First-principles data

Li2Ba4Cd3P6 in Cmcm, orthorhombic was studied in r2SCAN+rVV10, where its band-gap shift per unit pressure equals -12.9 meV/GPa, its theoretical change in band gap per unit volumetric strain equals 0.66 eV, its theoretical a_V (lowest direct gap) equals 0.89 eV and its bulk modulus −V(∂P/∂V) equals 51.1 GPa.
CsB5O8 in Pnma was studied in DFT (r2SCAN), where its band-gap shift per unit pressure equals 210 meV/GPa, its theoretical change in band gap per unit volumetric strain equals -7.14 eV, its theoretical a_V (lowest direct gap) equals -7.20 eV and its bulk modulus −V(∂P/∂V) equals 34.0 GPa.
Within r2SCAN+rVV10, C4H12AgNS5 in Cc, monoclinic is found to have a band-gap shift per unit pressure of -56.8 meV/GPa, a theoretical change in band gap per unit volumetric strain of 0.71 eV, a theoretical a_V (lowest direct gap) of 0.73 eV and a bulk modulus −V(∂P/∂V) of 12.4 GPa.
Within DFT (r2SCAN), cubic Li3Bi is found to have a band-gap shift per unit pressure of 14.3 meV/GPa, a theoretical change in band gap per unit volumetric strain of -0.42 eV, a theoretical a_V (lowest direct gap) of -5.28 eV and a bulk modulus −V(∂P/∂V) of 29.7 GPa.